First-principles data

Sc₂O₃ in non-crystalline form, one triplet O2 molecule, at one cell's bottleneck, centred 1.57 Å from the nearest atom of the undisturbed glass, closest contact O to Sc 2.22 Å, at the transition state by r²SCAN+rVV10 (remark: a learned potential made the glass; bonds of the glass change; the search can miss sites where the gas takes an electron or reacts; for the intact gas, which may also react with the glass; what the saddle joins is unconfirmed; the gas is partly an ion, which semilocal DFT favours; some of the gas's spin passes to the glass; a lower path may be missing; the top is approximate, as no saddle converged) -> highest harmonic frequency of the guest (host atoms fixed) 1000 cm-1, 2nd highest harmonic frequency of the guest (host atoms fixed) 420 cm-1, ω_harm of the guest (3rd highest mode, fixed host) 340 cm-1, rigid-host harmonic frequency ω of guest mode 4 (in descending order of frequency) 300 cm-1, rigid-host harmonic frequency ω of guest mode 5 (in descending order of frequency) 250 cm-1
amorphous SiO_x (x = 1.5) in a supercell of composition Si₄₄O₆₆, one HF molecule, at one cell's lowest site, centred 2.42 Å from the nearest atom of the undisturbed glass, closest contact H to O 1.48 Å, at rest by r²SCAN+rVV10 (remark: the glass is a bond-switching model) -> highest harmonic frequency of the guest (host atoms fixed) 2890 cm-1, 2nd highest harmonic frequency of the guest (host atoms fixed) 980 cm-1, ω_harm of the guest (3rd highest mode, fixed host) 810 cm-1, rigid-host harmonic frequency ω of guest mode 4 (in descending order of frequency) 310 cm-1, rigid-host harmonic frequency ω of guest mode 5 (in descending order of frequency) 170 cm-1, rigid-host harmonic frequency ω of guest mode 6 (in descending order of frequency) 120 cm-1
amorphous Hf2Si2O5N2, one N2 molecule, at one cell's lowest site, centred 2.57 Å from the nearest atom of the undisturbed glass, closest contact N to O 2.50 Å, at rest by r²SCAN+rVV10 (remark: a learned potential made the glass) -> highest harmonic frequency of the guest (host atoms fixed) 2450 cm-1, 2nd highest harmonic frequency of the guest (host atoms fixed) 320 cm-1, ω_harm of the guest (3rd highest mode, fixed host) 300 cm-1, rigid-host harmonic frequency ω of guest mode 4 (in descending order of frequency) 240 cm-1, rigid-host harmonic frequency ω of guest mode 5 (in descending order of frequency) 190 cm-1, rigid-host harmonic frequency ω of guest mode 6 (in descending order of frequency) 140 cm-1
As₂Se₃ in non-crystalline form, one NH3 molecule, at one cell's bottleneck, centred 1.48 Å from the nearest atom of the undisturbed glass, closest contact H to Se 2.31 Å, at the transition state by r²SCAN+rVV10 (remark: a learned potential made the glass; one of the path's saddles is unconfirmed, so the barrier may be too low; a lower path may be missing) -> highest harmonic frequency of the guest (host atoms fixed) 3550 cm-1, 2nd highest harmonic frequency of the guest (host atoms fixed) 3490 cm-1, ω_harm of the guest (3rd highest mode, fixed host) 3370 cm-1, rigid-host harmonic frequency ω of guest mode 4 (in descending order of frequency) 1620 cm-1, rigid-host harmonic frequency ω of guest mode 5 (in descending order of frequency) 1590 cm-1, rigid-host harmonic frequency ω of guest mode 6 (in descending order of frequency) 1030 cm-1
MgAl₂O₄ in non-crystalline form, one Ne atom, at one cell's bottleneck, in a ring of 4 Al, 1 Mg and 5 O atoms, centred 1.38 Å from the nearest atom of the undisturbed glass, closest contact Ne to O 2.18 Å, at the transition state by r²SCAN+rVV10 (remark: a learned potential made the glass; bonds of the glass change) -> highest harmonic frequency of the guest (host atoms fixed) 440 cm-1, 2nd highest harmonic frequency of the guest (host atoms fixed) 280 cm-1
amorphous TiSi2O6, one triplet O2 molecule, at one cell's bottleneck, in a ring of 3 Ti, 4 Si and 7 O atoms, centred 2.33 Å from the nearest atom of the undisturbed glass, closest contact O to O 2.46 Å, at the transition state by r²SCAN+rVV10 (remark: a learned potential made the glass; the search can miss sites where the gas takes an electron or reacts) -> highest harmonic frequency of the guest (host atoms fixed) 1610 cm-1, 2nd highest harmonic frequency of the guest (host atoms fixed) 290 cm-1, ω_harm of the guest (3rd highest mode, fixed host) 230 cm-1, rigid-host harmonic frequency ω of guest mode 4 (in descending order of frequency) 210 cm-1, rigid-host harmonic frequency ω of guest mode 5 (in descending order of frequency) 160 cm-1
amorphous GeO2, one He atom, at one cell's lowest site, centred 3.09 Å from the nearest atom of the undisturbed glass, closest contact He to O 3.08 Å, at rest by r²SCAN+rVV10 (remark: a learned potential made the glass) -> highest harmonic frequency of the guest (host atoms fixed) 100 cm-1, 2nd highest harmonic frequency of the guest (host atoms fixed) 70 cm-1
Y₂Si₂O₇ in non-crystalline form, one Ne atom, at one cell's bottleneck, in a ring of 2 Y, 2 Si and 4 O atoms, centred 1.53 Å from the nearest atom of the undisturbed glass, closest contact Ne to O 2.32 Å, at the transition state by r²SCAN+rVV10 (remark: a learned potential made the glass; bonds of the glass change) -> highest harmonic frequency of the guest (host atoms fixed) 390 cm-1, 2nd highest harmonic frequency of the guest (host atoms fixed) 310 cm-1
Na₂Si₂O₅ in non-crystalline form, one N2 molecule, at one cell's bottleneck, in a ring of 2 Na, 3 Si and 5 O atoms, centred 1.27 Å from the nearest atom of the undisturbed glass, closest contact N to Na 2.46 Å, at the transition state by r²SCAN+rVV10 (remark: a learned potential made the glass; bonds of the glass change; a lower path may be missing) -> highest harmonic frequency of the guest (host atoms fixed) 2480 cm-1, 2nd highest harmonic frequency of the guest (host atoms fixed) 300 cm-1, ω_harm of the guest (3rd highest mode, fixed host) 260 cm-1, rigid-host harmonic frequency ω of guest mode 4 (in descending order of frequency) 220 cm-1, rigid-host harmonic frequency ω of guest mode 5 (in descending order of frequency) 180 cm-1
GeS₂ in non-crystalline form, one HF molecule, at one cell's bottleneck, centred 3.3 Å from the nearest atom of the undisturbed glass, closest contact H to S 2.70 Å, at the transition state by r²SCAN+rVV10 (remark: a learned potential made the glass) -> highest harmonic frequency of the guest (host atoms fixed) 3950 cm-1, 2nd highest harmonic frequency of the guest (host atoms fixed) 230 cm-1, ω_harm of the guest (3rd highest mode, fixed host) 100 cm-1, rigid-host harmonic frequency ω of guest mode 4 (in descending order of frequency) 60 cm-1, rigid-host harmonic frequency ω of guest mode 5 (in descending order of frequency) 30 cm-1
MgSiO₃ in non-crystalline form, one Ne atom, at one cell's lowest site, centred 2.33 Å from the nearest atom of the undisturbed glass, closest contact Ne to O 2.54 Å, at rest by r²SCAN+rVV10 (remark: a learned potential made the glass) -> highest harmonic frequency of the guest (host atoms fixed) 220 cm-1, 2nd highest harmonic frequency of the guest (host atoms fixed) 100 cm-1, ω_harm of the guest (3rd highest mode, fixed host) 80 cm-1
Ta₃N₅ in non-crystalline form, one triplet O2 molecule, at one cell's lowest site, centred 2.27 Å from the nearest atom of the undisturbed glass, closest contact O to Ta 2.28 Å, at rest by r²SCAN+rVV10 (remark: a learned potential made the glass; the search can miss sites where the gas takes an electron or reacts; for the intact gas, which may also react with the glass; the gas is partly an ion, which semilocal DFT favours; some of the gas's spin passes to the glass) -> highest harmonic frequency of the guest (host atoms fixed) 1220 cm-1, 2nd highest harmonic frequency of the guest (host atoms fixed) 410 cm-1, ω_harm of the guest (3rd highest mode, fixed host) 300 cm-1, rigid-host harmonic frequency ω of guest mode 4 (in descending order of frequency) 260 cm-1, rigid-host harmonic frequency ω of guest mode 5 (in descending order of frequency) 200 cm-1, rigid-host harmonic frequency ω of guest mode 6 (in descending order of frequency) 190 cm-1
La₂Si₂O₇ in non-crystalline form, one H2O molecule, at one cell's bottleneck, in a ring of 2 La, 3 Si and 5 O atoms, centred 1.29 Å from the nearest atom of the undisturbed glass, closest contact H to O 1.82 Å, at the transition state by r²SCAN+rVV10 (remark: a learned potential made the glass; bonds of the glass change; for the intact gas, which may also react with the glass; a lower path may be missing) -> highest harmonic frequency of the guest (host atoms fixed) 3680 cm-1, 2nd highest harmonic frequency of the guest (host atoms fixed) 3370 cm-1, ω_harm of the guest (3rd highest mode, fixed host) 1620 cm-1, rigid-host harmonic frequency ω of guest mode 4 (in descending order of frequency) 730 cm-1, rigid-host harmonic frequency ω of guest mode 5 (in descending order of frequency) 590 cm-1, rigid-host harmonic frequency ω of guest mode 6 (in descending order of frequency) 460 cm-1
amorphous SnO2, one He atom, at one cell's lowest site, centred 2.34 Å from the nearest atom of the undisturbed glass, closest contact He to O 2.39 Å, at rest by r²SCAN+rVV10 (remark: a learned potential made the glass) -> highest harmonic frequency of the guest (host atoms fixed) 390 cm-1, 2nd highest harmonic frequency of the guest (host atoms fixed) 340 cm-1, ω_harm of the guest (3rd highest mode, fixed host) 280 cm-1
bond-switching model of amorphous SiO₂ at normal density, one Cl2 molecule, at one cell's bottleneck, in a ring of 7 Si and 7 O atoms, centred 2.54 Å from the nearest atom of the undisturbed glass, closest contact Cl to O 2.61 Å, at the transition state by r²SCAN+rVV10 (remark: the glass is a bond-switching model) -> highest harmonic frequency of the guest (host atoms fixed) 560 cm-1, 2nd highest harmonic frequency of the guest (host atoms fixed) 230 cm-1, ω_harm of the guest (3rd highest mode, fixed host) 200 cm-1, rigid-host harmonic frequency ω of guest mode 4 (in descending order of frequency) 170 cm-1, rigid-host harmonic frequency ω of guest mode 5 (in descending order of frequency) 120 cm-1
amorphous LaAlO3, one Kr atom, at one cell's lowest site, centred 1.92 Å from the nearest atom of the undisturbed glass, closest contact Kr to O 2.87 Å, at rest by r²SCAN+rVV10 (remark: a learned potential made the glass; bonds of the glass change) -> highest harmonic frequency of the guest (host atoms fixed) 120 cm-1, 2nd highest harmonic frequency of the guest (host atoms fixed) 110 cm-1, ω_harm of the guest (3rd highest mode, fixed host) 70 cm-1
ZrSiO₄ in non-crystalline form, one N2 molecule, at one cell's lowest site, centred 2.25 Å from the nearest atom of the undisturbed glass, closest contact N to O 2.49 Å, at rest by r²SCAN+rVV10 (remark: a learned potential made the glass) -> highest harmonic frequency of the guest (host atoms fixed) 2500 cm-1, 2nd highest harmonic frequency of the guest (host atoms fixed) 290 cm-1, ω_harm of the guest (3rd highest mode, fixed host) 280 cm-1, rigid-host harmonic frequency ω of guest mode 4 (in descending order of frequency) 220 cm-1, rigid-host harmonic frequency ω of guest mode 5 (in descending order of frequency) 190 cm-1, rigid-host harmonic frequency ω of guest mode 6 (in descending order of frequency) 140 cm-1
amorphous GeSe, one H2O molecule, at one cell's lowest site, centred 2.92 Å from the nearest atom of the undisturbed glass, closest contact H to Se 2.56 Å, at rest by r²SCAN+rVV10 (remark: a learned potential made the glass) -> highest harmonic frequency of the guest (host atoms fixed) 3700 cm-1, 2nd highest harmonic frequency of the guest (host atoms fixed) 3610 cm-1, ω_harm of the guest (3rd highest mode, fixed host) 1570 cm-1, rigid-host harmonic frequency ω of guest mode 4 (in descending order of frequency) 430 cm-1, rigid-host harmonic frequency ω of guest mode 5 (in descending order of frequency) 350 cm-1, rigid-host harmonic frequency ω of guest mode 6 (in descending order of frequency) 250 cm-1